First-principles data

| Compound | Space group | Method | r²SCAN band gap including spin–orbit coupling [eV] |
|---|---|---|---|
| NaCaAs | F-43m, #216 | r2SCAN with spin-orbit coupling | 2.10 |